compound	space group	method	remark	result
Pt(100)/BaSiO₃(001) stack	-	r²SCAN+rVV10 with HSE06 band edges	this method failed a lab check: a barrier's change between two metals on one substrate	n-type SBH 3.31 eV; p-type SBH 3.15 eV
Au(111) on top of LaOCl(001)	-	r²SCAN+rVV10 with HSE06 band edges	-	n-type SBH 2.41 eV
Al(111) on top of corundum-structured Al₂O₃(112̄0)	-	r²SCAN+rVV10	-	interface distance d_int 1.79 Å
Fm-3m MgSe(100) on Pnma InSbS3(001)	-	r²SCAN+rVV10	-	interfacial work of separation 0.326 J/m²; shortest interatomic distance across the interface 2.68 Å; interfacial dipole energy -0.0461 eV
ordered ZnSe₀.₂₅S₀.₇₅	R3m	r2SCAN meta-GGA	-	m*e along the lightest axis 0.19 m0; heaviest principal electron mass 0.19 m0; vertical energy gap from the conduction band edge to the next band up 1.09 eV; smallest vertical gap to the next band up among states near the conduction band edge 0.98 eV; energy separation between the CBM and the opposite-spin conduction band edge 0.00 eV; mh* along the lightest direction 0.61 m0
Bi₂Te₂S/In2Se3-down vdW heterojunction	-	HSE06 with r²SCAN's spin-orbit shift	-	theoretical energy gap of the bottom layer 1.50 eV
PtTe₂(0001)/TiAl(110) interface	-	r²SCAN+rVV10	-	interfacial work of separation 1.42 J/m²; shortest interatomic distance across the interface 2.66 Å; V_CPD 0.270 eV
P21/c La2SiO5(10-1) on Fd-3m Si(100)	-	r²SCAN+rVV10	-	interfacial work of separation 1.07 J/m²; shortest interatomic distance across the interface 1.72 Å; interfacial dipole energy -1.73 eV